Calculated properties

compound, case, theory, remark, Gibbs energy rise at 25 °C (between the two points that set ωB97M-V's barrier) [kJ/mol]
the aqueous cleavage of the Ge-O bond of GeCl(OH)2-OGeH3 (a cluster model of GeO2) by water, "3 further explicit waters, in pure water, associative path", B3LYP-D4/C-PCM, this method missed its lab check, 29.8
Ga–As bond cleavage in Ga(OH)2(H2O)-AsH2 (a cluster model of GaAs) by OH⁻ in aqueous solution, "4 extra explicit H2O, [etchant] = 1 M, hydrolysis pathway", B3LYP-D4/C-PCM, "this method missed its lab check; rough, as its top isn't a saddle; the metal has fewer neighbors than in many solids, so may react far more easily than its film; the metal may hold too few waters; ωB97M-V's barriers on metals are below measured ones", 95.1
"breaking of the boron–oxygen bond of BF2–OSi(OH)3, a molecular model of borosilicate glass, by the F⁻ anion in water", "plus 3 explicit H2O, etchant conc. 1 M, proceeding associatively", B3LYP-D4/C-PCM, this method missed its lab check; a lower path may exist, 135.8
"breaking of the W-O bond in a cluster model of WO3, WO2(OH)-OWO2OH, on reaction with HCl in the aqueous phase", "pathway with the new ligand coordinating to the metal first, 3 additional explicit waters, preformed etchant complex at 1 mol/L", B3LYP-D4/C-PCM, "this method missed its lab check; rough, as its top isn't a saddle; the metal has fewer neighbors than in many solids, so may react far more easily than its film; the metal may hold too few waters; ωB97M-V's barriers on metals are below measured ones; forms with a further bridge, which can be much lower, were left out", 39.6
reaction of Si(NH2)3–N(CH3)SiH3 (model compound for SiCN) with HF and the H3O⁺ ion that cleaves the Si–N linkage in water, "3 additional explicit water molecules, 1 M preassociated etchant, associative pathway", B3LYP-D4/C-PCM, "this method missed its lab check; probably overstates the barrier, as another protonated group would leave first; a lower path may exist; ωB97M-V's Si-N barriers are far below those from measured etch rates", 39.2
the aqueous cleavage of the Ge-Si bond of Ge(SiH3)3-SiH3 (a cluster model of SiGe) by water, "3 further explicit waters, in pure water, direct path with no adduct", B3LYP-D4/C-PCM, this method missed its lab check; ωB97M-V's barriers for Ge and SiGe are far above those from measured etch rates, 217.9
aqueous cleavage of the Si-H bond of Si(OSiH3)3-H (a cluster model of silicon's native oxide) by HF2⁻ with NH4⁺, "3 additional explicit water molecules, 1 M preassociated etchant, associative pathway", B3LYP-D4/C-PCM, this method missed its lab check, 98.0
the aqueous cleavage of the Si-O bond of Si(CH2SiH3)(OH)2-OSiH3 (a cluster model of a low-k film or a silane's monolayer) by F⁻, "3 further explicit waters, etchant at 1 mol/L, associative path", B3LYP-D4/C-PCM, this method missed its lab check, 80.4
"breaking of the Y-O bond in a cluster model of Y2O3, Y(OH)F(H2O)-OY(OH)2(H2O), on reaction with HF in the aqueous phase", "3 extra explicit H2O, [etchant] = 1 M, incoming ligand coordinates to the metal first", B3LYP-D4/C-PCM, "this method missed its lab check; another path, with a much lower barrier, may be taken instead; the metal has fewer neighbors than in many solids, so may react far more easily than its film; the metal may hold too few waters; ωB97M-V's barriers on metals are below measured ones; forms with a further bridge, which can be much lower, were left out", 35.0
the aqueous cleavage of the Si-O bond of SiH3-OSiH3 (a cluster model of hydrogen silsesquioxane) by HF with H3O⁺, "3 further explicit waters, etchant at 1 mol/L, its parts already together, associative path", B3LYP-D4/C-PCM, this method missed its lab check, 63.8
aqueous cleavage of the Si-Si bond of SiH2-SiH2 in the ring SiH2(SiH2)3 (a cluster model of amorphous silicon) by F⁻, "plus 3 explicit H2O, etchant conc. 1 M, proceeding associatively", B3LYP-D4/C-PCM, this method missed its lab check, 61.9
aqueous reaction of the OH⁻ ion with BF2-OSi(OH)3 (a model cluster for borosilicate glass) that breaks the B–O bond, "plus 3 explicit H2O, etchant conc. 1 M, proceeding associatively", B3LYP-D4/C-PCM, "this method missed its lab check; rough, as its top isn't a saddle", 90.8
"the aqueous cleavage of the In-O bond of In(OH)2(H2O)-OZn(OH)(H2O)2 (a cluster model of an oxide of In, Ga, Zn or Sn, such as IGZO or ITO) by H3PO4", "3 further explicit waters, etchant at 1 mol/L, a path on which the metal first binds the new group", B3LYP-D4/C-PCM, "this method missed its lab check; the metal has fewer neighbors than in many solids, so may react far more easily than its film; the metal may hold too few waters; ωB97M-V's barriers on metals are below measured ones; forms with a further bridge, which can be much lower, were left out", 22.4
aqueous cleavage of the Si-O bond of Si(OH)3-OSi(OH)3 (a cluster model of SiO2) by water (helped by acetic acid), "plus 3 explicit H2O, etchant conc. 1 M, proceeding associatively", B3LYP-D4/C-PCM, this method missed its lab check, 75.2
aqueous-phase oxidation by the HO2⁻ anion of the Si-Si bond in SiH(OH)-Si on a silicon (100) surface modeled by an edge of a ten-atom silicon cage with H termination, "stepwise oxidation mechanism, 3 additional explicit waters, etchant concentration 1 mol/L", B3LYP-D4/C-PCM, this method missed its lab check, 48.6
aqueous-phase oxidation of In(OH)2(H2O)-NH2 (a model cluster for InN) with H2O2 at the In-N bond, "stepwise oxidation mechanism, 3 additional explicit waters, etchant concentration 1 mol/L", B3LYP-D4/C-PCM, "this method missed its lab check; the metal has fewer neighbors than in many solids, so may react far more easily than its film; the metal may hold too few waters; ωB97M-V's barriers on metals are below measured ones", 126.8
aqueous cleavage of the Al-O bond of Al(OH)2(H2O)-OSi(OH)3 (a cluster model of a silicate of Al) by HO2⁻ (keeping its O-O bond), "3 extra explicit H2O, [etchant] = 1 M, incoming ligand coordinates to the metal first", B3LYP-D4/C-PCM, "this method missed its lab check; the metal has fewer neighbors than in many solids, so may react far more easily than its film; the metal may hold too few waters; ωB97M-V's barriers on metals are below measured ones; forms with a further bridge, which can be much lower, were left out", 68.2
the aqueous cleavage of the Si-N bond of Si(OH)3-NHSiH3 (a cluster model of silicon nitride) by water (helped by F⁻), "3 further explicit waters, etchant at 1 mol/L, direct path with no adduct", B3LYP-D4/C-PCM, this method missed its lab check; ωB97M-V's Si-N barriers are far below those from measured etch rates, 81.2
the aqueous cleavage of the P-O bond of [PH(O)2-OCH2CH3]⁻ by OH⁻, "3 further explicit waters, etchant at 1 mol/L, associative path", B3LYP-D4/C-PCM, this method missed its lab check; continuum solvation is poor at so high a charge, 128.3
"breaking of the Ge-Sn bond in a cluster model of GeSn, Ge(OH)3-SnH3, on reaction with HF in the aqueous phase", "plus 3 explicit H2O, etchant conc. 1 M, proceeding associatively", B3LYP-D4/C-PCM, this method missed its lab check, 143.4
the aqueous cleavage of the Si-O bond of Si(OH)2-O in the ring Si(OH)2O(SiH2O) (a cluster model of strained SiO2) by acid hydrolysis with H3O⁺, "3 further explicit waters, etchant at 1 mol/L, associative path", B3LYP-D4/C-PCM, "this method missed its lab check; probably too high, as the hydronium must stay beside the bond", 45.4
"breaking of the Ga-O bond in a cluster model of Ga2O3, Ga(OH)2(H2O)-OGa(OH)2(H2O), on reaction with HCl in the aqueous phase", "pathway with the new ligand coordinating to the metal first, 3 additional explicit waters, preformed etchant complex at 1 mol/L", B3LYP-D4/C-PCM, "this method missed its lab check; the metal has fewer neighbors than in many solids, so may react far more easily than its film; the metal may hold too few waters; ωB97M-V's barriers on metals are below measured ones; forms with a further bridge, which can be much lower, were left out", 35.4
the aqueous cleavage of the Zr-N bond of Zr(OH)3-NH2 (a cluster model of the oxidised surface of a nitride of Zr) by acid hydrolysis with H3O⁺, "3 further explicit waters, etchant at 1 mol/L, hydrolysis", B3LYP-D4/C-PCM, "this method missed its lab check; the metal has fewer neighbors than in many solids, so may react far more easily than its film; the metal may hold too few waters; ωB97M-V's barriers on metals are below measured ones", 53.0
"breaking of the Ta-O bond in a cluster model of Ta2O5, TaO(OH)2-OTaO(OH)2, on reaction with HBr in the aqueous phase", "pathway with the new ligand coordinating to the metal first, 3 additional explicit waters, preformed etchant complex at 1 mol/L", B3LYP-D4/C-PCM, "this method missed its lab check; the metal has fewer neighbors than in many solids, so may react far more easily than its film; the metal may hold too few waters; ωB97M-V's barriers on metals are below measured ones; forms with a further bridge, which can be much lower, were left out", 57.9
the aqueous cleavage of the Ge-Ge bond of GeH(GeH3)(OH)-GeH3 (a cluster model of germanium) by HF, "3 further explicit waters, etchant at 1 mol/L, direct path with no adduct", B3LYP-D4/C-PCM, this method missed its lab check; ωB97M-V's barriers for Ge and SiGe are far above those from measured etch rates, 140.3
"Si-F hydrolysis (aq., NH3-assisted, Si(SiH3)3-F cluster for post-halogen-etch Si)", "plus 3 explicit H2O, etchant conc. 1 M, proceeding associatively", B3LYP-D4/C-PCM, this method missed its lab check, 38.5
Hf–O bond cleavage in Hf(OH)3-OHf(OH)3 (a cluster model of HfO2) by OH⁻ in aqueous solution, "1 further explicit water, etchant at 1 mol/L, hydrolysis", B3LYP-D4/C-PCM, "this method missed its lab check; the metal has fewer neighbors than in many solids, so may react far more easily than its film; the metal may hold too few waters; with so few waters the separated reactants lie too high, so the etchant seems too reactive; ωB97M-V's barriers on metals are below measured ones; forms with a further bridge, which can be much lower, were left out", 53.7
the aqueous cleavage of the Si-N bond of Si(OH)3-N(SiH3)2 (a cluster model of silicon nitride) by water (helped by H3PO4), "3 further explicit waters, etchant at 1 mol/L, associative path", B3LYP-D4/C-PCM, this method missed its lab check; ωB97M-V's Si-N barriers are far below those from measured etch rates, 66.4
In–O bond cleavage in In(OH)2(H2O)-OIn(OH)2(H2O) (a cluster model of In2O3) by OH⁻ in aqueous solution, "3 extra explicit H2O, [etchant] = 1 M, hydrolysis pathway", B3LYP-D4/C-PCM, "this method missed its lab check; the metal has fewer neighbors than in many solids, so may react far more easily than its film; the metal may hold too few waters; ωB97M-V's barriers on metals are below measured ones; forms with a further bridge, which can be much lower, were left out", 23.3
aqueous cleavage of the Si-O bond of Si(OH)3-OAl(OH)3⁻ (a cluster model of a silicate of Al) by F⁻, "plus 3 explicit H2O, etchant conc. 1 M, proceeding associatively", B3LYP-D4/C-PCM, "this method missed its lab check; continuum solvation is poor at so high a charge; the metal has fewer neighbors than in many solids, so may react far more easily than its film; the metal may hold too few waters; forms with a further bridge, which can be much lower, were left out", 104.1
NH3-assisted Ta-O hydrolysis step in aqueous etching of Ta2O5 (modeled by the TaO(OH)2-OTaO(OH)2 cluster), "3 extra explicit H2O, [etchant] = 1 M, hydrolysis pathway", B3LYP-D4/C-PCM, "this method missed its lab check; rough, as its top isn't a saddle; the metal has fewer neighbors than in many solids, so may react far more easily than its film; the metal may hold too few waters; ωB97M-V's barriers on metals are below measured ones; forms with a further bridge, which can be much lower, were left out", 50.9
aqueous oxidation of the Ge-Ge bond of Ge(GeH3)(SiH3)(OH)-GeH3 (a cluster model of SiGe) by peracetic acid, "concerted oxidation with 3 additional explicit waters, etchant concentration 1 mol L⁻¹", B3LYP-D4/C-PCM, "this method missed its lab check; B3LYP-D4 and ωB97M-V disagree, so the saddle may be misplaced; ωB97M-V's barriers for Ge and SiGe are far above those from measured etch rates", 99.7